HSE06+D3(BJ) predicts that C4MnNSe5 (space group C2/c) has a calculated smallest direct gap of 1.669 eV. DD-r2SCANH predicts that Na₂CdSnCl₆ (space group No. 146) has a calculated smallest direct gap of 5.084 eV. hybrid DFT (HSE06) predicts that HfRe₂S₃Se₂Te (space group No. 8) (-1.6% isotropic strain within the (001) plane) has a calculated smallest direct gap of 1.506 eV. AK13 gives ZrSn₂S₃Se₃ (space group No. 8) a calculated smallest direct gap of 1.287 eV. HSE06+D3 gives C₁₂H₁₂N₂Se₂ (space group No. 2) a calculated smallest direct gap of 3.044 eV. r2SCAN0 gives Ba₅Sb₂OTe (space group No. 123) (lattice parameters set to Ba₅Sb₂OSe values) a calculated smallest direct gap of 1.846 eV. HSE06+D3 gives Sr₃Bi₂Se₆ (space group No. 166) a calculated smallest direct gap of 1.358 eV. hybrid DFT (HSE06) predicts that ZnN₆ (space group No. 5) has a calculated smallest direct gap of 4.827 eV and a median energy of the optical transitions of 7.199 eV. hybrid DFT (HSE06) gives Pb₅Hf₃Ti₂O₁₅ (space group No. 160) (10 GPa) a calculated smallest direct gap of 3.790 eV. DFT-LDA gives CH₃Br (space group No. 36) a calculated smallest direct gap of 4.492 eV. hybrid DFT (HSE06) gives Sr3MoO6 (space group C2/m) (-2.25% uniaxial strain along [010], other dimensions held) a calculated smallest direct gap of 3.917 eV, an energy relative to the unstrained cell of 4.629 meV/atom and a uniaxial stress, positive in tension of -4.226 GPa. TPSSh gives Fe2As2N3Br3 (space group P1) a calculated smallest direct gap of 1.165 eV and a largest spin moment on one atom of 3.501 μB. HSE06+D3(BJ) gives HfS₂ (space group No. 194) (lattice parameters set to TiS₂ values) a calculated smallest direct gap of 1.527 eV. vdW-DF-C09 predicts that brownmillerite Ca₂Al₂O₅ has a calculated smallest direct gap of 3.707 eV. HSE06@PBE predicts that SnClI (space group No. 62) has a calculated smallest direct gap of 3.124 eV. DFT-LDA gives 2H-CuAlO₂ (space group No. 194) ((101̄0) biaxial strain, ε∥ = +1.5%, ε⊥ = 0) a calculated smallest direct gap of 2.441 eV. hybrid DFT (HSE06) gives CsMg2Cd2As3 (space group Pmmm) a calculated smallest direct gap of 1.344 eV. DFT-LDA predicts that RbAgHgTe₂ (space group No. 119) has a calculated smallest direct gap of 0.316 eV. hybrid DFT (HSE06) predicts that LuAl₂CNO (space group No. 166) has a calculated smallest direct gap of 2.137 eV. r2SCANh gives Y₂ZnHfO₆ (space group No. 12) a calculated smallest direct gap of 5.414 eV. DD-RSH-CAM predicts that Y₂ZnSnO₆ (space group No. 12) (7.5 GPa) has a calculated smallest direct gap of 5.998 eV and a median energy of the optical transitions of 12.02 eV. DFT (r2SCAN) predicts that Cu₂ZnSnSSe₃ (space group No. 1) has a calculated smallest direct gap of 0.198 eV. Measurements on Cu2ZnSn(S0.25Se0.75)4 (alloy, kesterite, I-4) find an optical gap of 1.1 eV (film, solar cell absorber, S/(S+Se) ratio by EDS, external quantum efficiency). hybrid DFT (HSE06) predicts that BeCdSiO₄ (space group No. 82) (lattice parameters set to BeCdGeO₄ values) has a calculated smallest direct gap of 4.751 eV, a shear modulus (Hill average) of 58.96 GPa, a Young's modulus (Hill average) of 146.8 GPa, an elastic constant C11 of 193.8 GPa, an elastic constant C12 of 66.18 GPa and an elastic constant C13 of 66.72 GPa. QSGW predicts that ordered SnS₀.₅Se₁.₅ (space group No. 8) has a calculated smallest direct gap of 3.328 eV.